Simulation summary

| compound | symmetry | system | theory | remark | surface energy per unit area [J/m²] |
|---|---|---|---|---|---|
| Hf2Se(10-10) surface | P6_3/mmc, no. 194 | 11.8 Å film | optB88-vdW | doubtful: it includes the strain energy of another functional's geometry | 2.24 |
| LaVO4(001) surface | I4_1/a, no. 88 | 8.9 Å film | MACE-MPA-0 (machine-learned potential) | - | 0.69 |
| Ru2Si(010) surface | Pnma, no. 62 | 8.0 Å film | BEEF-vdW | doubtful: it includes the strain energy of another functional's geometry | 2.26 |
| In2Al2AsSb3(010) surface | P1, no. 1 | 4.4 Å film | PET-OMAD-S+D3(BJ) (machine-learned potential) | - | 0.68 |
| SrPd2In(11-20) surface | P6_3/mmc, no. 194 | 9.2 Å film | optB88-vdW | doubtful: it includes the strain energy of another functional's geometry | 0.99 |
| MnRhP(010) surface | Pnma, no. 62 | 7.2 Å film | HSE06 | doubtful: it includes the strain energy of another functional's geometry | 1.65 |
| Zr2TiVC4(11-20) surface | R3m, no. 160 | 6.3 Å film | PBEsol | - | 3.21 |
| YRhGa(010) surface | Pnma, no. 62 | 6.4 Å film | HISS | doubtful: it includes the strain energy of another functional's geometry | 1.42 |
| FeIr3Ga2(101) surface | P4/mmm, no. 123 | 5.7 Å film | PBEsol | - | 2.38 |
| HfCo2B2 | I4/mmm | (100) surface, 6.8 Å film | mBEEF | doubtful: it includes the strain energy of another functional's geometry | 3.37 |
| MgTe | P42/mnm | (100) surface, 11.6 Å film | PBEsol | - | 0.20 |
| MgGa2(110) surface | I4/mmm, no. 139 | 4.3 Å film | PET-OMat-S (machine-learned potential) | - | 0.53 |